[r2SCAN+rVV10] hydroxylated α-Al2O3(0001), with 15.3 bridging OH per nm², band of the umbrella of CH3 bonded to C (2 modes per cell) at the reacting site after the step O-H* + Hf(MeCp)2Me(OMe) → O-Hf(MeCp)2(OMe)* + CH4, 1.4 nm² cell (remark: such values missed their lab check in r2SCAN+rVV10; the product may have lower forms): harmonic wavenumber (intensity-weighted mean) = 1386 cm-1
[DFT-PBEsol] Si(100)-(2×1), with one H on each dimer atom, band of the skeletal bend at Si bonded to C, two O and Si (mixed with the skeletal bend at CH2 bonded to two C; the lower in wavenumber of 2 such; one mode per cell) at the reacting site after the step Si-H* + Si(nPr)(OMe)3 → Si-Si(nPr)(OMe)2* + MeOH, 1.2 nm² cell (remark: the product may have lower forms; less sure, as it couples to atoms that were held): harmonic wavenumber = 287 cm-1
[DFT-PBEsol] low-cristobalite SiO₂(101) (single-silanol coverage: 4.9 nm⁻²), band of the Si-O stretch of OH bonded to Si (mixed with the motion of the slab's own bonds; one mode per cell) at the reacting site after the step O-Hf(C5H5)(NMe2)2* → O-HfH(C5H5)(NMe2)* + MeN=CH2 (earlier: HfCp(NMe2)3 binds at O-H and loses NMe2 as HNMe2), slab model with a cell area of 1.6 nm² (remark: such values missed their lab check in r2SCAN+rVV10; the product may have lower forms): harmonic wavenumber = 897 cm-1
[rev-vdW-DF2] β-Si3N4(0001) with 6.0 NH2 and 6.0 NH per nm², band of the bend of NH bonded to two Si (2 modes per cell) at the reacting site after the step N-H* + SiH3(NiPr2) → N-SiH3* + HNiPr2, 1.5 nm² cell (remark: such values missed their lab check in r2SCAN+rVV10; the product may have lower forms): harmonic wavenumber (intensity-weighted mean) = 1167 cm-1